Simulation summary

r²SCAN+rVV10 gives NaSr2SbO (P4/mmm) an energy above hull of 14 meV/atom, a cohesive energy of 3.95 eV/atom, a density of 4.59 g/cm³ and a formation energy with spin-orbit coupling of -1.820 eV/atom.
r²SCAN+rVV10 predicts that Tl2CeSe2Cl2 (I4/mmm) has an energy above hull of 139 meV/atom, a cohesive energy of 3.84 eV/atom, a density of 5.37 g/cm³ and a formation energy with spin-orbit coupling of -1.352 eV/atom.